{"compound": "amorphous In-Ga-Zn-O (In:Ga:Zn = 1:3:2)", "system": "O atom (bonded to 1 In and 2 Ga; 2.94 Å from the defect) at interstitial H (charge -1; as H on metal; nearest metals In at 1.8 Å, In at 2.3 Å, Ga at 2.4 Å, Ga at 2.7 Å and Ga at 3.1 Å)", "method": "r²SCAN", "remark": "such values missed their lab check; a learned potential made the glass; usually not the lowest form at this charge; includes a lasting rearrangement of the glass", "electric quadrupole coupling constant C_Q of the O-17 nucleus [MHz]": 5.50, "asymmetry parameter of the nuclear quadrupole interaction": 0.10}
{"compound": "amorphous Ga-Zn-O with Ga:Zn = 1:1", "system": "O atom (bonded to 1 Ga and 3 Zn; 2.84 Å from the defect) at an O vacancy holding one H (charge -1; as H on metal; the missing O was bonded to 2 Ga and 1 Zn; nearest metals Ga at 1.7 Å, Ga at 2.0 Å, Zn at 2.2 Å, Ga at 3.6 Å and Ga at 3.6 Å)", "method": "r²SCAN", "remark": "such values missed their lab check; a learned potential made the glass; metals trap two of the electrons; the sign means little, as η is near 1", "electric quadrupole coupling constant C_Q of the O-17 nucleus [MHz]": 2.81, "asymmetry parameter of the nuclear quadrupole interaction": 0.91}
{"compound": "amorphous Ga-Zn-O with Ga:Zn = 5:1", "system": "O atom (bonded to 2 Ga and 1 Zn; 2.54 Å from the defect) at an O vacancy holding one H (charge -1; as H on metal; the missing O was bonded to 2 Ga and 1 Zn; nearest metals Ga at 1.6 Å, Ga at 1.6 Å, Zn at 2.3 Å, Ga at 2.9 Å and Ga at 3.1 Å)", "method": "LAK on r2SCAN geometries", "remark": "such values missed their lab check; a learned potential made the glass; metals trap two of the electrons", "electric quadrupole coupling constant C_Q of the O-17 nucleus [MHz]": 4.58}
{"compound": "amorphous In-Ga-Zn oxide (In:Ga:Zn = 1:4:1)", "system": "O atom (bonded to 3 Ga; 3.75 Å from the defect) at an O vacancy (charge +2; the missing O was bonded to 3 Ga; nearest metals Ga at 2.4 Å, Ga at 2.7 Å, Ga at 2.9 Å, Ga at 3.3 Å and Ga at 3.5 Å)", "method": "LAK on r2SCAN geometries", "remark": "such values missed their lab check; a learned potential made the glass", "electric quadrupole coupling constant C_Q of the O-17 nucleus [MHz]": 5.83}